Calculated properties

| Crystal | Space group | System | Method | Remark | Result |
|---|---|---|---|---|---|
| surface reaction cyclo[CCH2CCHCHCHCHCH](ads) → cyclo[CCCH2CCHCHCHCH](ads) + H(ads) on PtSi(011) (Si termination, b < a < c setting) | - | - | optB88-vdW//rev-vdW-DF2 | not checked against measurements | reaction energy with each species adsorbed separately 0.46 eV |
| cubic AuCu3 | Pm-3m, #221 | coherent (111) twin boundary, under 3% compressive strain along the plane's normal, counting the work against that constant stress | r²SCAN | rough | excess volume per unit fault area, ΔV/A 0.00 Å |
| hexagonal TaN (tantalum mononitride) | P-6m2, #187 | point defect Ag_Ta, rich limits set by the pure elements or spontaneous vacancies, ignoring other compounds | optB86b-vdW on r2SCAN geometries | not checked against measurements | E_sol(Ag), Ta-rich, μ_Ag = E_bulk(Ag) 5.08 eV; E_sol(Ag), N-rich, μ_Ag = E_bulk(Ag) 2.41 eV |
| substitutional defect Si_Mo in an unsupported 2H-MoSe2 sheet one monolayer thick | - | - | dielectric-dependent range-separated hybrid r2SCAN | such values missed their lab check | (2-/-) double acceptor level above the valence band 2.19 eV; (2-/-) double acceptor level below the conduction band 0.24 eV; vacuum-referenced (-1/-2) charge transition level -3.79 eV |
| α-cristobalite SiO2(101) slab bearing 4.9 single silanols (≡Si-OH) per square nanometer of surface | - | band of the umbrella of CH3 bonded to In (2 modes per cell) at the reacting site after the step O-H* + InMe3 → O-InMe2* + CH4, 1.6 nm² cell | rev-vdW-DF2 | such values missed their lab check in r2SCAN+rVV10; the product may have lower forms | intensity-weighted centroid of the harmonic frequencies 1158 cm⁻¹ |
| gaseous PdH(acac) | - | name: (acetylacetonato)hydridopalladium | binary-encounter-Bethe (BEB) theory on Hartree-Fock orbitals with an ωB97M-V threshold | not checked against measurements; Hartree-Fock's electronic state may differ from DFT's | Maxwellian-averaged ionization rate coefficient at an electron temperature of 2 eV 4.5e-16 m³/s; Maxwellian-averaged ionization rate coefficient at an electron temperature of 3 eV 3.4e-15 m³/s; Maxwellian-averaged ionization rate coefficient at an electron temperature of 5 eV 2.2e-14 m³/s; Maxwellian-averaged ionization rate coefficient at an electron temperature of 10 eV 1.2e-13 m³/s |
| reaction RuF5(g) + e⁻ → RuF4⁺(g) + F⁻(g) + e⁻ | - | - | r2SCAN-D4//ωB97X-D3(BJ) | not checked against measurements; a ground state's spin is unsure | thermodynamic threshold energy at 0 K 11.15 eV |
| otherwise hydrogen-covered silicon (001)-(2×1) surface with SB steps in the nonrebonded configuration | - | reaction SiHCl3(g) → SiHCl2* + Cl* (dissociative adsorption) at two neighbouring atoms of a step's edge (bare Si and bare Si), 4.73 nm² cell | transition-state theory on HSE06-D3(BJ)//r2SCAN+rVV10 | r2SCAN+rVV10 missed its lab check on barriers; a higher saddle may lie on the way; a spin crossing wasn't calculated | log10 of the number of barrier crossings per second per free site from the gas at 1 Torr, 400 °C 0.6; log10 of the number of barrier crossings per second per free site from the gas at 1 Torr, 600 °C 0.7; log10 of the number of barrier crossings per second per free site from the gas at 1 Torr, 800 °C 0.9; log10 of the number of barrier crossings per second per free site from the gas at 1 Torr, 1000 °C 1.0; log10 of the surface reaction rate constant in s⁻¹, starting from the adsorbed state, at 400 °C 7.6; log10 of the surface reaction rate constant in s⁻¹, starting from the adsorbed state, at 600 °C 8.6 |
| Si-H bond cleavage in Si(SiH3)F2-H (Si cluster model) by aqueous F⁻ | - | 3 further explicit waters, etchant at 1 mol/L, associative path | ωB97M-V/SMD//B3LYP-D4 | this method missed its lab check; the change with temperature is unreliable | overall free-energy barrier ΔG‡ (80 °C, largest climb from the reactants or any earlier minimum, even an off-pathway one) 94.2 kJ mol⁻¹; log10 of the pseudo-first-order Eyring rate constant per bond in s⁻¹ at 80 °C and 1 mol/L etchant -1.1 |
| rutile TiO2 | - | (110) film strained 50% of the way to the lattice of WO2, space group Imma, the ideal rutile cell's axes a ≤ b | PBEsol on r2SCAN+rVV10 geometries | this method missed its lab check | aa component of the electronic dielectric tensor 6.76; electronic dielectric constant ε_∞ along b 6.76; electronic (ion-clamped) permittivity along c 8.50 |
| pair of neutral Se and In atoms in vacuum | - | lowest electronic state found, spin-unrestricted | scalar-relativistic r2SCAN | the basis may hold a barely bound electron too tightly; spin-contaminated, so the true ground state's may differ | number of excess majority-spin electrons at a distance of 0.4 Å 1 |
| Mo(110) with one threefold-site O atom per two top-layer Mo atoms (2×1 periodicity) | - | I atom (bonded to 3 Mo of the surface; one of 2 alike) of reacted SiH2I2 (split into SiH2 (on O) and 2 × I (on Mo)), coverage 0.89 per nm² | r2SCAN+rVV10 | other products may be lower | shortest I–Mo bond length to the surface 2.80 Å; distance from I to the farthest surface Mo atom bonded to it 3.05 Å; height z (z = 0 at the top heavy atom of the adsorbate-free surface) 1.3 Å |
| GaN (gallium(III) nitride) | - | point defect H_i, net spin 1 μB at charge 0 and 0 μB at charge -1 | DD-r2SCAN + one-dimensional multiphonon theory with HSE06 coupling | one charge is never the lowest (negative U); other routes probably dominate; such values missed their lab check badly, and real capture can be far faster | σ_p (direct multiphonon, 300 K, q = -1) 1.4e-22 cm² |
| (132) TB in C54 TiSi2 | - | with a the shortest axis and c the longest | r2SCAN + Landauer transport | this method missed its lab check on pure metals' clean boundaries; may not be converged | specific resistance 2.17 fΩ m²; average probability of electron reflection 57.6 %; Landauer G/A 0.2657 ×10¹⁵ S/m² |
| I⁺ fragment ion production via e⁻ + WI2 → WI + I⁺ + 2e⁻ in the gas phase | - | - | B2GP-PLYP-D3(BJ)//ωB97X-D3(BJ) | not checked against measurements; includes a large, rough spin-orbit shift | thermodynamic threshold energy at 0 K 13.61 eV |
| substrate-free ZrO2 film 6 cation layers thick, cut parallel to the (-111) plane of the monoclinic P21/c crystal | - | bare, doped with 2 N for O and 1 O vacancy per 44 Å² cell, dopants in the outermost cation layer | LDA on r2SCAN+rVV10 geometries | not checked against measurements | E_sol (NH3 in, H2O out) 2.625 eV per N; change in vacuum-level discontinuity on dopant incorporation (surface near the dopants minus remote surface) -0.83 eV |
| amorphous oxide of Ga and Zn in the atomic ratio 2:1 | - | O atom (bonded to 1 Ga and 2 Zn; 3.00 Å from the defect) at an O vacancy holding two H (charge +2; as one H on metal and a hydroxyl; the missing O was bonded to 3 Ga; nearest metals Ga at 1.6 Å, Ga at 2.0 Å, Ga at 2.3 Å, Zn at 3.1 Å and Ga at 3.2 Å) | HSE06 on r2SCAN geometries | such values missed their lab check; a learned potential made the glass | nuclear quadrupole coupling constant C_Q of ¹⁷O 5.81 MHz |
| CH3CH2CH3 on a ScSi(010) surface terminated by both Sc and Si atoms (indexed with c < a < b) | - | - | r2SCAN+rVV10//rev-vdW-DF2 | the same calculation in rev-vdW-DF2 missed its lab check on binding energies; the program warned about an electronic state | ΔG_ads (harmonic approximation, 200 °C, 10 Pa) 0.62 eV; ΔG_ads (harmonic approximation, 300 °C, 10 Pa) 0.86 eV; ΔG_ads (harmonic approximation, 400 °C, 10 Pa) 1.09 eV |
| zircon (ZrSiO4) | - | point defect La_Si | r2SCAN with HSE06 band edges + a polaron self-interaction correction | less sure for a partly filled d or f shell; a charge may not be stable; the host's gap may be too narrow; this method missed its lab check | (-/0) acceptor level above the valence band 2.18 eV; (-/0) acceptor level below the conduction band 4.27 eV |
| Si2N2O | Cmc21 | vacancy of N next to interstitial H, charge +1, spin 1/2, about C1 symmetry, nucleus: N with 3 Si at 1.69 to 1.74 Å, 1.69 Å from the atom with the most spin | DD-PBE0 on HSE06 geometries | this charge is never the stable one | a_iso(¹⁴N) 15.9 MHz; dipolar hyperfine coupling T of ¹⁴N (A∥ = A_iso + 2T) 4.59 MHz; C_Q(¹⁴N) -1.80 MHz; spin density integrated over the atom's Voronoi cell 0.084 electrons |
| a-In–Ga–Zn–O with cation ratio In:Ga:Zn = 2:1:2 | - | O atom (bonded to 1 In and 2 Zn; 3.56 Å from the defect) at an O vacancy (charge 0; the missing O was bonded to 2 In and 2 Zn; nearest metals In at 2.0 Å, In at 2.2 Å, Zn at 2.6 Å, Zn at 3.1 Å and In at 3.7 Å) | HSE06 on r2SCAN geometries | such values missed their lab check; a learned potential made the glass; it may ionize in a larger cell | nuclear quadrupole coupling constant C_Q of ¹⁷O 4.42 MHz |
| amorphous oxide of In and Ga in the atomic ratio 3:1 | - | In atom (bonded to 6 O; 3.76 Å from the defect) at an O vacancy (charge 0; the missing O was bonded to 3 In; nearest metals In at 1.7 Å, In at 2.0 Å, In at 2.1 Å, In at 3.7 Å and In at 3.7 Å) | r²SCAN | not checked against measurements; a learned potential made the glass; the structure isn't a minimum in HSE06; it may ionize in a larger cell; with the core hole its sign may differ | initial-state In 1s core-level binding energy shift relative to the In average in the defect-free film 0.08 eV; In 1s binding energy shift in the initial-state approximation, relative to the same atom without the defect 0.07 eV |
| the Σ55 (9-52)[11-2] symmetric tilt grain boundary in bcc Ta | - | - | RPBE | the same calculation in r2SCAN missed its lab check; may depend on the cell's size | grain boundary formation energy 1.251 J m⁻² |
| rutile germanium oxide | - | Ga_Ge-H_i pair, charge 0, C1 symmetry, local vibrational mode: the highest of 3, mainly a stretch of O-H | r²SCAN | - | proportion of the vibrational mode's kinetic energy localised on the hydrogen of the defect 0.94; squared amplitude of the normalised mass-weighted eigenvector on one O atom at a distance of 0.98 Å from the defect H 0.06; angle between the c axis and the displacement of the defect H atom 88 degrees |
| the reaction Al(CH3)2* + WF6* → Al(CH3)2F* + WF5* on W(110) | - | - | r2SCAN+rVV10//rev-vdW-DF2 | the same calculation in rev-vdW-DF2 missed its lab check; an adsorbed state has a lower form, perhaps behind a barrier; only an estimate, as no saddle converged; the top lies below the separated reactants or products | barrier height from the separately adsorbed reactants -0.08 eV |
| F⁺ fragment ion production via e⁻ + CH3CF2 → CH3CF + F⁺ + 2e⁻ in the gas phase | - | parent molecule: 1,1-difluoroethyl radical | ωB97M-V//ωB97X-D3(BJ) | not checked against measurements | thermodynamic threshold energy at 0 K 22.00 eV |
| the third transition state in the aqueous cleavage of the Si-O bond of Si(OSiH3)F2-OSiH3 (a cluster model of SiO2) by HF with H3O⁺ | - | 3 further explicit waters, etchant at 1 mol/L, its parts already together, associative path; at this point: Si-O breaks | B3LYP-D4/C-PCM | - | d(Si–O) for the bond to the leaving group 2.244 Å; imaginary frequency (absolute value) 160 cm⁻¹ |
| gas-phase ion-pair formation e⁻ + CF3C≡CH → CF3⁺ + C2H⁻ + e⁻ | - | parent molecule: 3,3,3-trifluoropropyne | r2SCAN-D4//ωB97X-D3(BJ) | not checked against measurements | thermodynamic threshold energy at 0 K 11.35 eV |
| Y5Ir2 | C2/c | r2SCAN structure, axes b < c < a | PBEsol + Boltzmann transport with a constant mean free path | the same calculation in r2SCAN missed its lab check; a component's sign depends on the scattering that is assumed | ordinary Hall coefficient R_0 in the weak-field limit at 295 K, averaged over directions (negative for electron-like carriers) -2.56 ×10⁻¹⁰ m³/C |
| gaseous CCl3Br | - | name: bromotrichloromethane | binary-encounter-Bethe (BEB) theory on Hartree-Fock orbitals with an ωB97M-V threshold | not checked against measurements | electron-impact TICS at 100 eV 13.9 Å²; electron-impact TICS at 200 eV 10.7 Å²; electron-impact TICS at 500 eV 6.16 Å²; electron-impact TICS at 1000 eV 3.70 Å² |
| gas-phase dissociative ionization e⁻ + InCl2(SMe) → InCl(SMe)⁺ + Cl + 2 e⁻ | - | - | CCSD(T)//ωB97X-D3(BJ) | not checked against measurements | thermodynamic threshold energy at 0 K 11.18 eV |
| amorphous oxide of In and Ga in the atomic ratio 1:5 | - | metal atom (of those within 4 Å) whose 1s level changes most at interstitial H (charge +1) | r2SCAN ΔSCF | not checked against measurements; a learned potential made the glass; some sites include a lasting rearrangement of the glass | 1σ spread of the Ga 2p core-level binding-energy shift over 7 sites where that atom is Ga 0.29 eV |